First-principles data

Task: estimate the transition-state theory on optB88-vdW//r²SCAN+rVV10 result for bis(ethylcyclopentadienyl)ruthenium adsorbed on a full inhibitor layer of diethyl sulfide (bound by Et2S → C2H5S* + C2H5*; 2.5 per nm²) on clean (0001) facet of Ru (supercell area of 1.57 nm²) (remark: not checked against measurements; with estimated vibrations).
Answer: Arrhenius activation energy of molecular desorption (250 °C) 0.91 eV, log10 of the rate constant of molecular desorption in s⁻¹ (150 °C) 7.4, log10 of the rate constant of molecular desorption in s⁻¹ (250 °C) 9.5 and log10 of the rate constant of molecular desorption in s⁻¹ (350 °C) 10.9

Task: estimate the r2SCAN result for Zn at the Σ5 (210)[001] symmetric tilt grain boundary in fcc Ir (solute concentration per unit boundary area: 1.21 nm⁻²) (remark: this method missed its lab check).
Answer: segregation energy from its most stable site in bulk Ir (negative if bound) (most stable site) -0.37 eV

Task: estimate the PBEsol on rescaled r²SCAN geometries result for O bound to the Ir vacancy in iridium monosilicide (IrSi) (space group No. 62) (O adjacent to 2 Si and 1 Ir, including the cost of creating the Ir vacancy, relative to gas-phase O₂ and pure iridium) (remark: not checked against measurements).
Answer: solution energy (without zero-point energy) -0.37 eV and solution energy (with zero-point energy from r2SCAN) -0.33 eV

Q: What does r2SCAN give for a Zn atom (bonded to 4 O; 3.60 Å from the defect) at an O vacancy (charge 0; the missing O was bonded to 2 In and 2 Zn; nearest metals In at 1.7 Å, Zn at 1.8 Å, In at 2.4 Å, Ga at 3.0 Å and Zn at 3.5 Å) in amorphous form of InGaZnO₄ (remark: not checked against measurements; a learned potential made the glass; includes a lasting rearrangement of the glass; with the core hole its sign may differ)?
A: The initial-state Zn 1s binding-energy shift (relative to its element's mean in the defect-free film) is -0.41 eV and the initial-state Zn 1s binding-energy shift (relative to the same atom without the defect) is -0.28 eV.

Task: estimate the harmonic transition-state theory on optB88-vdW//rev-vdW-DF2 result for the elementary step CH₂CHC* → CHCHC* + H* at the N/Ti-terminated (100) surface of TiN (remark: the same calculation in rev-vdW-DF2 missed its lab check on barriers).
Answer: log10 of the forward rate constant in s⁻¹ (200 °C) 0.1, log10 of the forward rate constant in s⁻¹ (300 °C) 2.3, log10 of the forward rate constant in s⁻¹ (400 °C) 3.9 and log10 of the backward rate constant in s⁻¹ (300 °C, per site at unit coverages) 8.9

Q: What does PBE0-D3(BJ)//ωB97X-D3(BJ) give for gaseous CHF2CN (name: difluoroacetonitrile) (remark: not checked against measurements; the ion is at best metastable; a dipole-bound anion wouldn't show in this basis)?
A: The adiabatic electron affinity (the anion is much stretched) is -0.05 eV.

Q: What does r²SCAN on r²SCAN+rVV10 geometries give for a Si atom (bonded to 2 H and 2 Cl, and to N of the surface) of intact adsorbed SiH2Cl2 on Si(100)-(2×1) with one NH₂ and one H coadsorbed on each dimer in a non-alternating arrangement along the row (adsorbate coverage of 0.85 per nm²) (remark: at best metastable, as a reacted form is lower)?
A: The Bader charge of Si (ground state) is 2.76 e, the Bader charge of Si (with the core hole, counting its charge) is 1.97 e and the adsorbate's gain of Bader electrons with the core hole (which overstates the charge transfer) is 0.32.

Task: estimate the transition-state theory on rev-vdW-DF2//r²SCAN+rVV10 (no better than guessing on published processes) result for the initial uptake of bis(ethylbenzene)molybdenum after the inhibitor 3-hexyne (100 Pa; a layer with a one-molecule gap in each cell wherever it stays) on bare TiN(100) versus amorphous Al2O3 with 7.2 OH per nm² (precursor at 10 Pa) (remark: this method missed its lab check on sticking probabilities; first steps on ideal surfaces, not a film's selectivity; one patch of a glass that a learned potential made; the slab has a lower form; this approach missed its lab check on selectivity; uptake on Al2O3 may be too low; uptake on TiN(100) is rough).
Answer: log10 of the uptake rate on TiN(100) over that on Al2O3 (150 °C) 5.6